First-principles data

When the (100) 180° domain wall in orthorhombic Pca21 Hf<sub>0.5</sub>Zr<sub>0.5</sub>O<sub>2</sub> (with the tetragonal pattern kept and the polar layers shifted by half a cell, cations ordered in planes that alternate along c, at -1% biaxial strain across the polar axis) is calculated with r2SCAN+rVV10, the d<sub>mean</sub>(Hf) inside a domain is 2.135 Å, the d<sub>mean</sub>(Zr) inside a domain is 2.150 Å, the average hafnium bond length at the domain wall is 2.143 Å, the average zirconium bond length at the domain wall is 2.159 Å, the d<sub>mean</sub>(Hf) at the domain-wall-motion transition state is 2.157 Å and the d<sub>mean</sub>(Zr) at the domain-wall-motion transition state is 2.154 Å.

We ran r2SCAN+rVV10 on the (010) 180° domain wall in orthorhombic Pca21 HfO<sub>2</sub> (with the tetragonal pattern reversed and the polar layers shifted by half a cell, strained across the polar axis by 0% along a and -1.5% along b) and found that its d<sub>mean</sub>(Hf) inside a domain is 2.137 Å, its average hafnium bond length at the domain wall is 2.138 Å and its d<sub>mean</sub>(Hf) at the domain-wall-motion transition state is 2.181 Å.